DFT results

r2SCAN+U gives cubic CrWF6 (#225) a mean atomic volume of 15.6 Å^3/atom. r2SCAN+rVV10 predicts that elpasolite Cs2KCoF6 has a mean atomic volume of 17.0 Å^3/atom.